We ran PBEsol on Ca₄Cd₃CuO₈ [I4/mmm] (remark: doubtful: the cell and its end members may not have kept one structure) and found that its CaCuO₂–CaCdO₂ mixing energy (P4/mmm endmembers as reference) is 9.188 meV atom⁻¹.